DFT results

With DFT-r2SCAN, we obtain for 99Ru Mössbauer spectroscopy of Ru4FeTa3 (Pmmm) an average isomer shift relative to Ru metal of -0.06 mm/s.
With DFT-r2SCAN, we obtain for Yb2Ni21B6 (Fm-3m) a DOS at the Fermi level of 0.84 per eV per atom.
With DFT-r2SCAN, we obtain for AuNi2Ta (I-4m2) a saturation magnetization of 0.056 T and a Fermi-level spin polarization of 31 %.
With DFT-r2SCAN, we obtain for Al9HfY2 (P4/mmm) an average Bader volume of Y of 15.5 Å³, an average Bader volume of Hf of 17.4 Å³ and an average Bader volume of Al of 19.0 Å³.
With r²SCAN+rVV10, we obtain for CuSnSbTe3 (P21/m) an average net Bader charge per Cu atom of 0.17 e, an average net Bader charge per Sn atom of 0.65 e, an average net Bader charge per Sb atom of 0.58 e and an average net Bader charge per Te atom of -0.47 e.
With r²SCAN+U shifted to the HSE06 gap, we obtain for CaCoO3 (P21/m) a calculated absorption onset energy minus bandgap of 0.03 eV, a photon energy at which the direct absorption coefficient reaches 10 μm⁻¹ of 2.19 eV, a direct absorption coefficient at 589 nm of 0.00 per μm and an ideal solar conversion efficiency of a 0.5 micron thick PV cell without phonon-assisted absorption of 19.2 %.
Calculations on AgCoTe2 (R-3m) with r²SCAN+rVV10 yield an absorption cross section per particle volume (C_abs/V) for a small sphere immersed in water, 400 to 700 nm of 13 μm²/μm³ and an absorption cross section per particle volume (C_abs/V) for a small sphere immersed in water, 700 to 1350 nm of 4.1 μm²/μm³.
Calculations on Sc2CoB6 (Pbam) with DFT-r2SCAN yield a C11 of 538 GPa, a C12 of 87.8 GPa, a C13 of 71.9 GPa, a C22 of 530 GPa, a C23 of 63.4 GPa and a C33 of 373 GPa.
Calculations on C12H20Cl8N2Ni3O2 (P-1) with r²SCAN+rVV10 yield a largest sphere-integrated spin magnetisation of 1.60 Bohr magnetons.
With DFT-r2SCAN, we obtain for MgNi2In2 (Pmmn) an ε″ (interband, 0.5 eV) of 69, an ε″ (interband, 0.75 eV) of 28, an ε″ (interband, 1 eV) of 18, an ε″ (interband, 1.25 eV) of 14, an ε″ (interband, 1.5 eV) of 12 and an ε″ (interband, 2 eV) of 8.0.
Calculations on C12H12N2O7 (P2_12_12) with r²SCAN+rVV10 yield an electron effective mass m* of 2.80 m_e.
Calculations on Ag4MgCa2Sr (R-3m) with DFT-r2SCAN yield an ε″ (interband, 0.5 eV) of 92, an ε″ (interband, 0.75 eV) of 57, an ε″ (interband, 1 eV) of 35, an ε″ (interband, 1.25 eV) of 22, an ε″ (interband, 1.5 eV) of 16 and an ε″ (interband, 2 eV) of 10.
Calculations on CaRu(BO3)2 (R-3) with DFT-r2SCAN yield a Ru 4d electron count per atom (filled states) of 5.9, an occupied Ru 4d band center relative to the valence band maximum of -3.64 eV, a B 2p electron count per atom (filled states) of 1.0, an occupied B 2p band center relative to the valence band maximum of -6.18 eV, an O 2p electron count per atom (filled states) of 5.0 and an occupied O 2p band center relative to the valence band maximum of -4.58 eV.
With DFT-r2SCAN, we obtain for BiInO3 (R3c) a splitting of the top two valence bands of 0.00 eV.
Calculations on ZnAgKBr4 (P2_1/m) with r²SCAN+rVV10 yield a distance to the convex hull of 28 meV per atom, a cohesive energy (E_coh) of 2.78 eV per atom and a density of 4.38 g/cm³.
With r²SCAN+rVV10, we obtain for Rb2ReI2Cl4 (C2/m) a d_NN(Re–Cl) of 2.37 Å, a d_NN(Re–I) of 2.73 Å and a d_NN(Rb–Cl) of 3.45 Å.
With r²SCAN+rVV10, we obtain for GaMnTl2Se4 (I-4) a magnetic moment per atom of 0.00 μB per atom.
With DFT-r2SCAN, we obtain for Au3Cu4Pd4 (Immm) a Drude plasma energy ħΩ_p of 6.09 eV, an rms band velocity at the Fermi level of 8.56 ×10⁵ m/s, a bulk resistivity × electron mean free path of 11.6 ×10⁻¹⁶ Ω m², a minimum plasma frequency of 5.35 eV, a Drude plasma energy (maximum over directions) of 6.92 eV and an electrical resistivity times electron mean free path (ρ·λ) for transport along the best axis of 8.39 ×10⁻¹⁶ Ω m².
Calculations on CaGeP2O8 (C2/c) with r²SCAN shifted to the HSE06 gap yield a n (λ = 589 nm, E at 13° to c) of 1.67, a b-axis refractive index at 589 nm of 1.67 and an index of refraction at 589 nm along a principal axis tilted 40° from a of 1.70.
With DFT-r2SCAN, we obtain for TiFe2Pt9 (P4/mmm) a size of the spin moment per iron atom with spin-orbit interaction included of 3.60 Bohr magnetons.
With DFT-r2SCAN, we obtain for ordered ScGa0.5Al0.5 (Pmma) a free-carrier plasma energy without interband screening of 3.55 eV, an unscreened plasma energy (minimum over polarisation directions) of 3.42 eV, a lowest bulk plasmon energy of 14.44 eV, a localised surface plasmon Q factor (−ε_1/ε_2) for 633 nm light of 0.08, a solar-weighted absorptance of an optically thick sample of 42 % and a light transmittance τ_v of a 10 nm layer of 18 %.
With r²SCAN+rVV10, we obtain for URbI4 (C2/m) a size of the spin moment per uranium atom with spin-orbit interaction included of 2.71 Bohr magnetons.
Calculations on Na2GeIr2S6 (C2/m) with DFT-r2SCAN yield an average Bader volume of Na of 9.6 Å³, an average Bader volume of Ge of 11.7 Å³, an average Bader volume of Ir of 15.7 Å³ and an average Bader volume of S of 25.3 Å³.
Calculations on Sn3PtLa4 (Pmm2) with DFT-r2SCAN yield a C11 of 83.6 GPa, a C12 of 49.0 GPa, a C13 of 43.8 GPa, a C22 of 94.8 GPa, a C23 of 44.4 GPa and a C33 of 99.0 GPa.